ωB97M-V/SMD//B3LYP-D4 gives the third intermediate in the aqueous cleavage of the Si-N bond of Si(NH2)3-NHSi(OH)3 (a cluster model of silicon nitride) by H3PO4 (3 further explicit waters, etchant at 1 mol/L, associative path; at this point: adduct) a Si-N Wiberg bond order (bond to the leaving group) of 0.45, an intrinsic atomic orbital charge on the central Si of 1.74 e, an intrinsic atomic orbital charge on the leaving N of -0.96 e and a Si-O Wiberg bond order (new bond) of 0.63.

ωB97M-V/SMD//B3LYP-D4 predicts that the fifth transition state in the aqueous cleavage of the Si-N bond of Si(NH2)2-NH in the ring Si(NH2)2NH(SiH2NH) (a cluster model of silicon nitride) by water (helped by H3PO4) (3 further explicit waters, etchant at 1 mol/L, associative path; at this point: Si-O breaks) has a Si-N Wiberg bond order (bond to the leaving group) of 0.44, an intrinsic atomic orbital charge on the central Si of 1.76 e and an intrinsic atomic orbital charge on the leaving N of -0.96 e.

ωB97M-V/SMD//B3LYP-D4 gives the third transition state in the aqueous cleavage of the Si-N bond of Si(NH2)3-NHSiH3 (a cluster model of silicon nitride) by water (helped by HF) (3 further explicit waters, etchant at 1 mol/L, associative path; at this point: H transfer) a Si-N Wiberg bond order (bond to the leaving group) of 0.59, an intrinsic atomic orbital charge on the central Si of 1.72 e and an intrinsic atomic orbital charge on the leaving N of -1.08 e.

ωB97M-V/SMD//B3LYP-D4 predicts that the first intermediate in the aqueous cleavage of the Si-N bond of Si(NH2)2F-NHSiH3 (a cluster model of silicon nitride) by OH⁻ (4 further explicit waters, etchant at 1 mol/L, associative path; at this point: adduct) has a Si-N Wiberg bond order (bond to the leaving group) of 0.72, an intrinsic atomic orbital charge on the central Si of 1.78 e, an intrinsic atomic orbital charge on the leaving N of -1.18 e and a Si-O Wiberg bond order (new bond) of 0.51.

ωB97M-V/SMD//B3LYP-D4 predicts that the second transition state in the aqueous cleavage of the Si-N bond of SiH-NH at a corner of the cage Si4(NH)6, whose other corners bear H (a cluster model of silicon nitride) by F⁻ (3 further explicit waters, etchant at 1 mol/L, associative path; at this point: H transfer) has a Si-N Wiberg bond order (bond to the leaving group) of 0.47, an intrinsic atomic orbital charge on the central Si of 1.51 e and an intrinsic atomic orbital charge on the leaving N of -1.07 e.

ωB97M-V/SMD//B3LYP-D4 predicts that the first transition state in the aqueous cleavage of the Si-N bond of SiH(NH2)2-NHSiH3 (a cluster model of hydrogen-rich nitride or polysilazane) by water (3 further explicit waters, in pure water, associative path; at this point: Si-O forms) has a Si-N Wiberg bond order (bond to the leaving group) of 0.83, an intrinsic atomic orbital charge on the central Si of 1.50 e, an intrinsic atomic orbital charge on the leaving N of -1.19 e and a Si-O Wiberg bond order (forming bond) of 0.09.

ωB97M-V/SMD//B3LYP-D4 gives the fourth transition state in the aqueous cleavage of the Si-N bond of Si(NH2)2(OH)-N(SiH3)2 (a cluster model of silicon nitride) by water (helped by H3PO4) (3 further explicit waters, etchant at 1 mol/L, associative path; at this point: H transfer) a Si-N Wiberg bond order (bond to the leaving group) of 0.62, an intrinsic atomic orbital charge on the central Si of 1.75 e and an intrinsic atomic orbital charge on the leaving N of -1.32 e.

ωB97M-V/SMD//B3LYP-D4 predicts that the second transition state in the aqueous cleavage of the Si-N bond of SiH(NH2)2-NHSiH3 (a cluster model of hydrogen-rich nitride or polysilazane) by F⁻ (3 further explicit waters, etchant at 1 mol/L, associative path; at this point: H transfer) has a Si-N Wiberg bond order (bond to the leaving group) of 0.47, an intrinsic atomic orbital charge on the central Si of 1.54 e and an intrinsic atomic orbital charge on the leaving N of -1.05 e.

ωB97M-V/SMD//B3LYP-D4 gives the fourth intermediate in the aqueous cleavage of the Si-N bond of Si(NH2)2F-NHSiH3 (a cluster model of silicon nitride) by water (helped by H3PO4) (3 further explicit waters, etchant at 1 mol/L, associative path; at this point: adduct) a Si-N Wiberg bond order (bond to the leaving group) of 0.62, an intrinsic atomic orbital charge on the central Si of 1.79 e and an intrinsic atomic orbital charge on the leaving N of -1.15 e.

ωB97M-V/SMD//B3LYP-D4 predicts that the first intermediate formed when aqueous HF cleaves the Si-N bond of the silicon nitride model cluster Si(NHSiH3)(OH)2-NHSiH3 (3 further explicit waters, etchant at 1 mol/L, associative path; at this point: adduct) has a Si-N Wiberg bond order (bond to the leaving group) of 0.77, an intrinsic atomic orbital charge on the central Si of 1.85 e, an intrinsic atomic orbital charge on the leaving N of -1.19 e and a Si-F Wiberg bond order (new bond) of 0.49.

ωB97M-V/SMD//B3LYP-D4 predicts that the third intermediate in the aqueous cleavage of the Si-N bond of SiF3-NH2 (a cluster model of silicon nitride) by H3PO4 (3 further explicit waters, etchant at 1 mol/L, associative path; at this point: adduct) has a Si-N Wiberg bond order (bond to the leaving group) of 0.46, an intrinsic atomic orbital charge on the central Si of 1.95 e and an intrinsic atomic orbital charge on the leaving N of -0.77 e.

ωB97M-V/SMD//B3LYP-D4 gives the second intermediate in the aqueous cleavage of the Si-N bond of Si(NH2)2-NH in the ring Si(NH2)2NH(SiH2NH)2 (a cluster model of silicon nitride) by OH⁻ (3 further explicit waters, etchant at 1 mol/L, associative path; at this point: adduct) a Si-N Wiberg bond order (bond to the leaving group) of 0.63, an intrinsic atomic orbital charge on the central Si of 1.71 e, an intrinsic atomic orbital charge on the leaving N of -1.19 e and a Si-O Wiberg bond order (new bond) of 0.74.

ωB97M-V/SMD//B3LYP-D4 predicts that the second intermediate in the aqueous cleavage of the Si-N bond of SiF3-N(SiH3)2 (a cluster model of silicon nitride) by water (helped by F⁻) (3 further explicit waters, etchant at 1 mol/L, associative path; at this point: adduct) has a Si-N Wiberg bond order (bond to the leaving group) of 0.62, an intrinsic atomic orbital charge on the central Si of 1.93 e, an intrinsic atomic orbital charge on the leaving N of -1.32 e and a Si-O Wiberg bond order (new bond) of 0.37.

ωB97M-V/SMD//B3LYP-D4 gives the third transition state in the aqueous cleavage of the Si-N bond of Si(NH2)(OH)2-N(SiH3)2 (a cluster model of silicon nitride) by acid hydrolysis with H3O⁺ (3 further explicit waters, etchant at 1 mol/L, associative path; at this point: H transfer) a Si-N Wiberg bond order (bond to the leaving group) of 0.55, an intrinsic atomic orbital charge on the central Si of 1.81 e and an intrinsic atomic orbital charge on the leaving N of -1.24 e.

ωB97M-V/SMD//B3LYP-D4 predicts that the fourth transition state in the aqueous cleavage of the Si-N bond of Si(NHSiH3)3-NH2 (a cluster model of silicon nitride) by HO2⁻ (keeping its O-O bond) (3 further explicit waters, etchant at 1 mol/L, associative path; at this point: Si-N breaks) has a Si-N Wiberg bond order (bond to the leaving group) of 0.12, an intrinsic atomic orbital charge on the central Si of 1.70 e and an intrinsic atomic orbital charge on the leaving N of -0.82 e.

ωB97M-V/SMD//B3LYP-D4 predicts that the first transition state in the aqueous cleavage of the Si-N bond of Si(NH2)(OH)2-N(SiH3)2 (a cluster model of silicon nitride) by water (3 further explicit waters, in pure water, associative path; at this point: Si-O forms and 2 H transfers) has a Si-N Wiberg bond order (bond to the leaving group) of 0.68, an intrinsic atomic orbital charge on the central Si of 1.80 e, an intrinsic atomic orbital charge on the leaving N of -1.34 e and a Si-O Wiberg bond order (forming bond) of 0.40.

ωB97M-V/SMD//B3LYP-D4 gives the first transition state in the aqueous cleavage of the Si-N bond of Si(NH2)3-NHSiH3 (a cluster model of silicon nitride) by H2O2 (keeping its O-O bond) (3 further explicit waters, etchant at 1 mol/L, associative path; at this point: Si-O forms) a Si-N Wiberg bond order (bond to the leaving group) of 0.80, an intrinsic atomic orbital charge on the central Si of 1.75 e, an intrinsic atomic orbital charge on the leaving N of -1.18 e and a Si-O Wiberg bond order (forming bond) of 0.11.

ωB97M-V/SMD//B3LYP-D4 predicts that the second intermediate species in Si–N bond rupture through attack of HF2⁻ on Si(NH2)2(OH)-N(SiH3)2 (a molecular model of silicon nitride) in aqueous medium (3 further explicit waters, etchant at 1 mol/L, associative path; at this point: adduct) has a Si-N Wiberg bond order (bond to the leaving group) of 0.63, an intrinsic atomic orbital charge on the central Si of 1.78 e, an intrinsic atomic orbital charge on the leaving N of -1.34 e and a Si-F Wiberg bond order (new bond) of 0.48.

ωB97M-V/SMD//B3LYP-D4 predicts that transition state 2 for aqueous-phase rupture of the Si–N bond by H₂O in a Si(NH2)3-NHCH3 cluster representing SiCN (3 further explicit waters, in pure water, associative path; at this point: Si-N breaks) has a Si-N Wiberg bond order (bond to the leaving group) of 0.07, an intrinsic atomic orbital charge on the central Si of 1.79 e and an intrinsic atomic orbital charge on the leaving N of -0.69 e.

ωB97M-V/SMD//B3LYP-D4 predicts that the fourth intermediate in the aqueous cleavage of the Si-N bond of Si(NHSiH3)2F-NHSiH3 (a cluster model of silicon nitride) by HF with H3O⁺ (3 further explicit waters, etchant at 1 mol/L, its parts already together, associative path; at this point: adduct) has a Si-N Wiberg bond order (bond to the leaving group) of 0.67, an intrinsic atomic orbital charge on the central Si of 1.83 e, an intrinsic atomic orbital charge on the leaving N of -1.19 e and a Si-O Wiberg bond order (new bond) of 0.43.

ωB97M-V/SMD//B3LYP-D4 gives the second intermediate in the aqueous cleavage of the Si-N bond of Si(NH2)3-N(SiH3)2 (a cluster model of silicon nitride) by F⁻ with NH4⁺ (3 further explicit waters, etchant at 1 mol/L, its parts already together, associative path; at this point: adduct) a Si-N Wiberg bond order (bond to the leaving group) of 0.66, an intrinsic atomic orbital charge on the central Si of 1.73 e, an intrinsic atomic orbital charge on the leaving N of -1.34 e and a Si-O Wiberg bond order (new bond) of 0.77.

ωB97M-V/SMD//B3LYP-D4 gives the fifth transition state in the aqueous cleavage of the Si-N bond of SiF3-N(SiH3)2 (a cluster model of silicon nitride) by HF with acetic acid (3 further explicit waters, etchant at 1 mol/L, its parts already together, associative path; at this point: Si-N breaks) a Si-N Wiberg bond order (bond to the leaving group) of 0.07, an intrinsic atomic orbital charge on the central Si of 2.03 e and an intrinsic atomic orbital charge on the leaving N of -1.15 e.

ωB97M-V/SMD//B3LYP-D4 predicts that the second transition state in the aqueous cleavage of the Si-N bond of Si(OH)2-NH in the ring Si(OH)2NH(SiH2NH)2 (a cluster model of silicon nitride) by OH⁻ (3 further explicit waters, etchant at 1 mol/L, associative path; at this point: Si-N breaks and 2 H transfers) has a Si-N Wiberg bond order (bond to the leaving group) of 0.47, an intrinsic atomic orbital charge on the central Si of 1.78 e and an intrinsic atomic orbital charge on the leaving N of -1.07 e.

ωB97M-V/SMD//B3LYP-D4 predicts that the fourth transition state in the aqueous cleavage of the Si-N bond of Si(NH2)3-NHSiH3 (a cluster model of silicon nitride) by HF (3 further explicit waters, etchant at 1 mol/L, associative path; at this point: Si-N breaks) has a Si-N Wiberg bond order (bond to the leaving group) of 0.17, an intrinsic atomic orbital charge on the central Si of 1.82 e and an intrinsic atomic orbital charge on the leaving N of -1.00 e.

ωB97M-V/SMD//B3LYP-D4 gives the second transition state in the aqueous cleavage of the Si-N bond of Si(NHSiH3)3-NH2 (a cluster model of silicon nitride) by water (helped by H2PO4⁻) (3 further explicit waters, etchant at 1 mol/L, associative path; at this point: Si-N breaks) a Si-N Wiberg bond order (bond to the leaving group) of 0.18, an intrinsic atomic orbital charge on the central Si of 1.74 e and an intrinsic atomic orbital charge on the leaving N of -0.82 e.

ωB97M-V/SMD//B3LYP-D4 predicts that transition state 1 of the aqueous Si(NH2)2(OH)-NHSiH3 + H2SO4 reaction (Si-N cleavage, silicon nitride cluster model) (3 further explicit waters, etchant at 1 mol/L, its parts already together, associative path; at this point: Si-O forms and H transfer) has a Si-N Wiberg bond order (bond to the leaving group) of 0.85, an intrinsic atomic orbital charge on the central Si of 1.80 e, an intrinsic atomic orbital charge on the leaving N of -1.19 e and a Si-O Wiberg bond order (forming bond) of 0.10.

ωB97M-V/SMD//B3LYP-D4 predicts that the first transition state in the aqueous cleavage of the Si-N bond of Si(NH2)(OH)2-NH2 (a cluster model of silicon nitride) by water (3 further explicit waters, in pure water, associative path; at this point: Si-O forms) has a Si-N Wiberg bond order (bond to the leaving group) of 0.43, an intrinsic atomic orbital charge on the central Si of 1.79 e, an intrinsic atomic orbital charge on the leaving N of -0.77 e and a Si-O Wiberg bond order (forming bond) of 0.25.

ωB97M-V/SMD//B3LYP-D4 predicts that the second transition state in the aqueous cleavage of the Si-N bond of Si(NH2)2(OH)-NH2 (a cluster model of silicon nitride) by acid hydrolysis with H3O⁺ (3 further explicit waters, etchant at 1 mol/L, associative path; at this point: 3 H transfers) has a Si-N Wiberg bond order (bond to the leaving group) of 0.41, an intrinsic atomic orbital charge on the central Si of 1.77 e and an intrinsic atomic orbital charge on the leaving N of -0.76 e.

ωB97M-V/SMD//B3LYP-D4 gives the first transition state in the aqueous cleavage of the Si-N bond of Si(NH2)3-N(SiH3)2 (a cluster model of silicon nitride) by water (helped by ethylenediamine) (3 further explicit waters, etchant at 1 mol/L, associative path; at this point: Si-O forms and H transfer) a Si-N Wiberg bond order (bond to the leaving group) of 0.66, an intrinsic atomic orbital charge on the central Si of 1.69 e, an intrinsic atomic orbital charge on the leaving N of -1.32 e and a Si-O Wiberg bond order (forming bond) of 0.41.

ωB97M-V/SMD//B3LYP-D4 predicts that the third transition state for Si–N bond cleavage by aqueous HF2⁻ in the silicon nitride cluster model Si(NHSiH3)F2-NHSiH3 (3 further explicit waters, etchant at 1 mol/L, associative path; at this point: Si-F forms) has a Si-N Wiberg bond order (bond to the leaving group) of 0.73, an intrinsic atomic orbital charge on the central Si of 1.93 e, an intrinsic atomic orbital charge on the leaving N of -1.20 e and a Si-F Wiberg bond order (forming bond) of 0.09.

ωB97M-V/SMD//B3LYP-D4 predicts that the third transition state in the aqueous cleavage of the Si-N bond of Si(CH3)2(NH2)-NHSiH3 (a cluster model of SiCN) by acid hydrolysis with H3O⁺ (3 further explicit waters, etchant at 1 mol/L, associative path; at this point: Si-N breaks) has a Si-N Wiberg bond order (bond to the leaving group) of 0.06, an intrinsic atomic orbital charge on the central Si of 1.66 e and an intrinsic atomic orbital charge on the leaving N of -1.02 e.

ωB97M-V/SMD//B3LYP-D4 predicts that the fourth intermediate in the aqueous cleavage of the Si-N bond of Si(NH2)3-NH2 (a cluster model of silicon nitride) by water (helped by H2PO4⁻) (3 further explicit waters, etchant at 1 mol/L, associative path; at this point: adduct) has a Si-N Wiberg bond order (bond to the leaving group) of 0.70, an intrinsic atomic orbital charge on the central Si of 1.70 e and an intrinsic atomic orbital charge on the leaving N of -1.06 e.